First-principles data

Crystal	Symmetry	Functional	Calculated band gap [eV]
Ti2PbBaO6	Amm2, No. 38	r²SCAN	2.19